DFT results

Q: What does r2SCAN give for neutral antisite Mo on the vanadium sublattice in orthorhombic VMo2 (Cmcm) (36-site supercell, μ_Mo at the Mo-rich limit)?
A: The defect formation energy is -0.13 eV.

Task: estimate the PBEsol result for hexagonal Zr3Pt2NiAl3 (P-62m).
Answer: calculated band gap 0.00 eV

Task: estimate the PBEsol result for a neutral Au vacancy (site 3 of 3) in Au5Ag (P4/mmm) (24-atom cell).
Answer: density of states within about 0.4 eV of the Fermi level 0.304 states/eV per atom

Task: estimate the SevenNet-0 (machine-learned potential) result for orthorhombic BaTeI (Immm) (remark: without LO-TO splitting).
Answer: top optical phonon 156 cm⁻¹

Q: What does r2SCAN0 give for Zr at the Sr position (site 3 of 3) in monoclinic Sr3CaRu2O9 (P2_1/c) (substitution level 1/12) (remark: not the ground state; doubtful: the cell isn't fully relaxed)?
A: The calculated widest gap near the Fermi level is 1.125 eV, the calculated gap between filled and empty levels is 1.125 eV, the net spin moment of the cell is 22 μB and the largest spin moment on one atom is 1.805 μB.

Q: What does HSE06 give for rhombohedral Au6CuAgSn6 (R3)?
A: The volume is 22.9 Å³ per atom.

Q: What does PET-MAD-S 1.6 (machine-learned potential) give for monoclinic Ba4SbBr5 (C2/m)?
A: The bulk modulus is 21 GPa.

Q: What does MVS give for IrIn5 (Pmma)?
A: The density of states within about 0.4 eV of the Fermi level is 0.322 states/eV per atom.

Q: What does PBEsol+DMFT give for a (010) slab of orthorhombic Pt3Ni4 (Immm) (3.6 Å thick film)?
A: The largest lasting moment of a d shell in the paramagnet is 0.847 μB, the largest instantaneous moment of a d shell is 1.058 μB and the mass enhancement of the quasiparticles is 3.149.

Q: What does r2SCAN give for In at the Mo position in trigonal MgMoF6 (P-31c) (substitution level 1/6)?
A: The lattice constant a is 4.994 Å, the lattice constant c is 9.462 Å, the mean distance from the doped site to its 6 nearest neighbours is 2.074 Å and the change in volume per atom is 0.769 %.

Task: estimate the PBEsol result for a (10-10) slab of rhombohedral CaIr2RhAl4 (R-3m) (6.1 Å thick film).
Answer: work function 3.12 eV

Q: What does PBEsol give for Nb substituting for Ta (site 5 of 5) in Ta5C2N3 (Cm) (1 in 15)?
A: The substitution energy is 0.04 eV.